First-principles data

Compound & Theory & TS F···B distance (bond cleavage) [Å] & Magnitude of the TS imaginary frequency with the slab atoms held fixed [cm⁻¹] & net Bader charge of the adsorbate at the transition state [e] & ZPE difference between transition state and initial state [eV] \\
\hline
*BF2 → *BF + *F over Ru(0001) & rev-vdW-DF2 & 2.12 & 262 & -0.47 & -0.05 \\
*BF3 → *BF2 + *F over W(110) & rev-vdW-DF2 & 2.00 & 247 & -1.01 & -0.03 \\